First-principles data

[r²SCAN+U] rhombohedral As1 Cr2 Li1 O6 in R3, rhombohedral: energy of formation = -2.05 eV/atom